First-principles data

ZnIn4P4S [R3m] / r2SCAN+rVV10 / electron mass (in the ab plane) 0.11 m_e / electron mass (along c) 0.11 m_e